DFT results

r²SCAN+rVV10 gives Rb3Sc3SnSe8 (space group R-3m) a Sc NQCC (absolute value) of 1.77 MHz, a highest Sc NQR frequency of 0.366 MHz, a tin electric field gradient (Vzz) of -1.64 ×10²¹ V/m² and a quadrupole asymmetry parameter for tin of 0.00.
r²SCAN+rVV10 predicts that SbN2H6F5 (space group Pnma) has a N NQCC (absolute value) of 4.21 MHz and a highest N NQR frequency of 3.30 MHz.
r²SCAN+rVV10 predicts that CsLiGeP2 (space group C2/m) has a Li NQCC (absolute value) of 0.085 MHz, a highest Li NQR frequency of 0.043 MHz, a germanium electric field gradient (Vzz) of -0.88 ×10²¹ V/m², a quadrupole asymmetry parameter for germanium of 0.26, a Ge NQCC (absolute value) of 4.19 MHz and a highest Ge NQR frequency of 0.694 MHz.
r2SCAN gives Zr3Ta3FeGa2 (space group P-62m) a Ta NQCC (absolute value) of 552 MHz, a highest Ta NQR frequency of 117 MHz, an iron electric field gradient (Vzz) of 8.34 ×10²¹ V/m², a quadrupole asymmetry parameter for iron of 0.00, a gallium electric field gradient (Vzz) of 8.70 ×10²¹ V/m² and a quadrupole asymmetry parameter for gallium of 0.00.
r2SCAN predicts that Zr6TiAs2 (space group P-62m) has an As NQCC (absolute value) of 15.4 MHz and a highest As NQR frequency of 7.69 MHz.
r²SCAN+U predicts that BiMnO3 (space group Pnma) has a Mn NQCC (absolute value) of 10.3 MHz and a highest Mn NQR frequency of 2.84 MHz.
r2SCAN predicts that RbBaPdF6 (space group Imma) has a Ba NQCC (absolute value) of 60.1 MHz and a highest Ba NQR frequency of 31.7 MHz.
r2SCAN gives Ba2MgPd3As4 (space group P-4m2) a Mg NQCC (absolute value) of 0.920 MHz and a highest Mg NQR frequency of 0.276 MHz.
r2SCAN predicts that MnNi2Au (space group P4/mmm) has a Ni NQCC (absolute value) of 6.54 MHz and a highest Ni NQR frequency of 3.56 MHz.
r²SCAN+rVV10 predicts that NaMgAsTe3 (space group P2_1/m) has a Mg NQCC (absolute value) of 3.45 MHz, a highest Mg NQR frequency of 1.03 MHz, an arsenic electric field gradient (Vzz) of -5.28 ×10²¹ V/m², a quadrupole asymmetry parameter for arsenic of 0.38, an As NQCC (absolute value) of 39.7 MHz and a highest As NQR frequency of 20.3 MHz.
r²SCAN+rVV10 gives C21H23NO5S (space group P1) a S NQCC (absolute value) of 30.7 MHz and a highest S NQR frequency of 17.6 MHz.
r2SCAN gives CaNiSi (space group P2_13) a Ni NQCC (absolute value) of 1.56 MHz, a highest Ni NQR frequency of 0.779 MHz, a silicon electric field gradient (Vzz) of 4.54 ×10²¹ V/m² and a quadrupole asymmetry parameter for silicon of 0.00.